DFT results

At the r²SCAN+rVV10 level, the reaction AsH3(g) → AsH2* + H* (dissociative adsorption; AsH2 goes to the Ga atom and H to the P atom) at two bonded surface atoms (bare Ga and bare P) on clean In0.5Ga0.5P (110) facet (1.36 nm² supercell) (remark: one random arrangement of the alloy) shows a net Bader charge of the reacting P atom at the saddle point of -0.77 e, a net Bader charge of the reacting Ga atom at the saddle point of 0.85 e, a net Bader charge of the reacting As atom at the saddle point of 0.32 e and a net Bader charge of the reacting H atom at the saddle point of 0.03 e.
According to r²SCAN+rVV10, the reaction PH3(g) → PH2* + H* (dissociative adsorption; PH2 goes to the Ga rest atom and H to the Ga adatom) at an adatom and the nearest rest atom (bare Ga and bare Ga) on clean GaN(0001) with a 2×2 Ga-adatom reconstruction (1.05 nm² supercell) has a net Bader charge of the reacting P atom at the saddle point of 0.83 e and a net Bader charge of the reacting H atom at the saddle point of -0.11 e.